At the DD-r²SCAN level, a N interstitial defect in ordered Hf0.5Zr0.5O2 in Pc, no. 7 (net spin 1 μB at charge +4 and 0 μB at charge +3, in a metastable form at charge +3) (remark: one charge is never the lowest (negative U); an unsure charge correction; the host itself traps this carrier about as well) shows a (3+/4+) thermodynamic transition level above the valence band edge of 0.96 eV and a (3+/4+) thermodynamic transition level below the conduction band edge of 5.37 eV. At the DD-r²SCAN level, a substitutional Ni impurity at the Mg site in Mg1 O1 (net spin 1 μB at charge +1 and 2 μB at charge 0) shows a (0/+) thermodynamic transition level above the valence band edge of 1.45 eV and a donor ionization energy (0/+) of 7.17 eV. According to r²SCAN+rVV10 with HSE06 band edges, a substitutional vanadium impurity at the As site in alpha-As2Te3 (on the 4i site with 6 Te neighbours at a mean 2.87 Å) (remark: spin-orbit coupling matters here, and is left out; less sure for a partly filled d or f shell; this method missed its lab check) has an acceptor ionization energy (−/0) of 0.47 eV and a (−/0) thermodynamic transition level below the conduction band edge of 0.29 eV. At the r²SCAN level, a complex of an O monovacancy and a substitutional F impurity at the O site in α-quartz SiO2 in P3_221, no. 154 (net spin 0 μB at charge +1 and 1 μB at charge 0) (remark: this method missed its lab check) shows a (0/+) thermodynamic transition level above the valence band edge of 4.08 eV and a donor ionization energy (0/+) of 2.53 eV. According to HSE, a complex of a Si monovacancy and a substitutional P impurity at the Si site in 4H-SiC (on the hexagonal site of Si and the quasi-cubic site of Si, net spin 3 μB at charge 0 and 2 μB at charge -1, in a metastable form at charge -1) (remark: the spin is unsure) has an acceptor ionization energy (−/0) of 1.82 eV and a (−/0) thermodynamic transition level below the conduction band edge of 1.32 eV. At the HSE level, a complex of a N monovacancy and a substitutional Be impurity at the Ga site in Ga1 N1 (net spin 1 μB at charge +1 and 0 μB at charge 0) (remark: one charge is never the lowest (negative U)) shows a (0/+) thermodynamic transition level above the valence band edge of 0.90 eV and a donor ionization energy (0/+) of 2.31 eV. According to r²SCAN, a substitutional vanadium impurity at the Al site in Al1 N1 (net spin 0 μB at charge +2 and 1 μB at charge +1) (remark: this method missed its lab check) has a (+/2+) thermodynamic transition level above the valence band edge of 1.17 eV and a (+/2+) thermodynamic transition level below the conduction band edge of 3.74 eV. According to DD-RSH-CAM, a substitutional vanadium impurity at the Dy site in cubic Dy2O3 (on the 24d site with 6 O neighbours at a mean 2.28 Å) (remark: less sure for a partly filled d or f shell; the host's gap may be too wide; this method missed its lab check) has a (+/2+) thermodynamic transition level above the valence band edge of 2.12 eV, a (+/2+) thermodynamic transition level below the conduction band edge of 4.60 eV, a (0/+) thermodynamic transition level above the valence band edge of 3.02 eV, a donor ionization energy (0/+) of 3.70 eV, an acceptor ionization energy (−/0) of 5.34 eV and a (−/0) thermodynamic transition level below the conduction band edge of 1.38 eV.